First-principles data

We ran r2SCAN on a Zn atom (bonded to 4 O; 3.58 Å from the defect) at an O vacancy (charge 0; the missing O was bonded to 1 In and 2 Zn; nearest metals Zn at 1.7 Å, Zn at 1.7 Å, In at 2.5 Å, Ga at 3.6 Å and Zn at 3.6 Å) in amorphous phase of InGaZnO₄ (270 K/ps quench) (remark: not checked against measurements; a learned potential made the glass; with the core hole its sign may differ) and found that its initial-state ΔBE(Zn 1s) vs. the Zn mean in the defect-free film is 0.02 eV and its initial-state Zn 1s core-level binding energy shift relative to the same atom in the defect-free structure is -0.08 eV.